BeCdSSe in P3m1, -2.25% biaxial strain in the (0001) plane, other dimensions held by GW (G0W0@PBE) => calculated lowest direct band-gap energy E$_{dir}$ 1.876 eV
cubic MgTe$_{2}$ in Pa$\bar{3}$, on the lattice of RuTe2 by PBE => calculated band gap E$_{g}$ 0.28 eV
hexagonal Mo$_{2}$AsP in P$\bar{6}$m2 by r2SCAN => direction-averaged ρλ 11.60 10⁻¹⁶ Ω m², in-plane ρλ product 13.28 10⁻¹⁶ Ω m², c-axis resistivity–mean free path product 9.248 10⁻¹⁶ Ω m², polycrystalline Poisson's ratio ν (Hill average) 0.245, longitudinal sound velocity v$_{l}$ (polycrystalline) 6.892 km s⁻¹, polycrystalline shear wave velocity 4.003 km s⁻¹
tetragonal AlBN$_{2}$ in P$\bar{4}$m2 by PET-MAD-S 1.6 (machine-learned potential) => Tr(κ$_{L}$)/3 at 300 K 112.5 W/(m·K), lattice thermal conductivity κ$_{⊥}$ (normal to c) at 300 K 123.8 W/(m·K), phonon thermal conductivity along the c-axis at 300 K 89.98 W/(m·K), orientation-averaged phonon thermal conductivity at 300 K for isotopically pure material 115.4 W/(m·K)
Nb3V in Fm-3m by PBE (remark: doubtful: it includes the strain energy of another functional's geometry) => enthalpy of mixing ΔH$_{mix}$ with respect to pure Im$\bar{3}$m vanadium and Im$\bar{3}$m niobium 51.26 meV per atom
trigonal Al$_{3}$PSb$_{2}$ in P3m1 by PBE => formation energy from the elements -0.25 eV/atom
hexagonal VW$_{3}$N$_{4}$ in P$\bar{6}$m2 by PBEsol => stiffness matrix element C33 795.3 GPa, stiffness matrix element C44 163.9 GPa, polycrystalline Poisson's ratio ν (Hill average) 0.271, longitudinal sound velocity v$_{l}$ (polycrystalline) 6.888 km s⁻¹, polycrystalline shear wave velocity 3.858 km s⁻¹, θ$_{D}$ from elastic constants 600.3 K
zinc-blende GaP in F-43m, -2% biaxial strain in the (111) plane by PBEsol => lattice constant a 5.382 Å, crystal density 4.293 g/cm3, mean distance to the closest neighbouring atom 2.325 Å, min. Ga–1NN distance 2.325 Å, maximum distance from Ga to its first-shell neighbors 2.348 Å, ε$_{⊥}$ (normal to the (111) plane) 0.852 % [lab value: unstrained GaP (F-43m): a = 5.45 Å (300 K); unstrained GaP (cubic -43m, F-43m): density 4130 kg/m³]
trigonal MgHgSe$_{2}$ in P3m1 by PBEsol (remark: doubtful: the gap is so narrow that the bands may be inverted) => electron band mass 0.04 mₑ
tetragonal CdZnS$_{2}$ in P$\bar{4}$m2 by PBEsol (remark: without LO-TO splitting) => maximum zone-center phonon frequency (no LO-TO splitting) 307 cm⁻¹
ferroelectric NaNO$_{2}$, -0.5% biaxial strain in the (010) plane by GLLB-SC => electron band mass 4.02 mₑ
trigonal Ga$_{2}$BP$_{3}$ in P3m1 by PBE+D3 => hole effective mass m$_{h}$* harmonically averaged over directions 0.236 mₑ
rhombohedral InAlN$_{2}$ in R3m by PET-OMAD-S (machine-learned potential) => stiffness matrix element C44 59.81 GPa, polycrystalline Poisson's ratio ν (Hill average) 0.301, empirically estimated Vickers hardness 11.01 GPa, longitudinal sound velocity v$_{l}$ (polycrystalline) 6.842 km s⁻¹, polycrystalline shear wave velocity 3.653 km s⁻¹, θ$_{D}$ from elastic constants 517.9 K
rhombohedral B$_{2}$PSb in R3m, +3% uniaxial strain along [0001], other dimensions held by PBE+D3(BJ) => calculated lowest direct band-gap energy E$_{dir}$ 1.544 eV
beta-LiAl in Fd-3m, at 20 GPa by r2SCAN (remark: doubtful) => bulk resistivity at room temperature 29.1 micro-ohm cm [lab value: LiAl (NaTl type, Fd-3m) at ambient pressure: resistivity 10 μΩ cm (approximate value)]
cubic TiOs in Pm$\bar{3}$m, on the lattice of HfOs by rev-vdW-DF2 => density of electronic states g(E) within roughly 0.2 eV on either side of the Fermi level 0.224 states/eV per atom, arithmetic mean of the Voigt and Reuss shear moduli 86.76 GPa, isotropic Young's modulus in the Voigt–Reuss–Hill (VRH) scheme 210.3 GPa, stiffness matrix element C11 272.2 GPa, stiffness matrix element C12 46.37 GPa, stiffness matrix element C44 72.66 GPa